DFT-PBEsol predicts that tetragonal Cd2 Se1 Te1 (space group #115) has a mixing energy relative to CdTe and CdSe in the F-43m structure of 13.65 meV atom⁻¹. RPBE predicts that the (100) facet of cassiterite (tin dioxide) (11.9 Å thick film) has a CBM depth below vacuum of 6.84 eV. When SnO2 (P42/mnm) is measured, the electron affinity is 4.8 eV.